Computed values

Within r²SCAN+rVV10, an α-In$_2$Se$_3$-type monolayer of Al$_2$S$_2$Se (S-Al-S-Al-Se from the bottom) (optimized from a polar initial structure, lower metal tetrahedrally and upper metal octahedrally coordinated) (remark: not checked against measurements) is found to have a shortest Al-S distance (Al with 4 neighbors) of 2.17 Å, a longest Al-S distance (Al with 4 neighbors) of 2.31 Å, a Al-Se distance (Al with 6 neighbors) of 2.44 Å and a Al-S distance (Al with 6 neighbors) of 2.57 Å.